Task: estimate the r2SCAN+rVV10 result for a shorted capacitor of wurtzite Al0.67Sc0.33N (0001) between Ru(0001) electrodes (8 cation planes thick, ordered alloy with zigzag chains of the rarer cation, hcp Ru strained to fit the film, abrupt single-domain model, with 1/3 N removed for each outermost cation at its top interface, polarized away from the top interface, at the interface that the polarization points away from) (remark: not checked against measurements).
Answer: areal density of contacts between nitrogen in the film and ruthenium in the electrode 12.1 per nm², smallest interatomic separation between film-side N and electrode-side Ru 2.17 Å, mean separation of film N and electrode Ru atoms in contact across the interface 2.31 Å, areal density of contacts between aluminum in the film and ruthenium in the electrode 16.9 per nm², smallest interatomic separation between film-side Al and electrode-side Ru 2.51 Å and mean separation of film Al and electrode Ru atoms in contact across the interface 2.69 Å